DFT results

Task: estimate the r2SCAN, with independent particles result for orthorhombic perovskite neodymium scandate (gap: own, wavelength: 228, period: 118, width: 35, height: 177).
Answer: film refractive index at 228 nm 3.00 and film extinction coefficient at 228 nm 0.32